Crystal; Symmetry; Method; Result; lab value
Ni2O3; Fddd; r²SCAN+U; ΔHf -0.92 eV per atom; Ni2O3 (phase not stated): formation enthalpy -489.5 kJ/mol
Cs3Li2ScCl2F6; P-3m1, trigonal; r²SCAN; net magnetization 0.00 μB/atom; -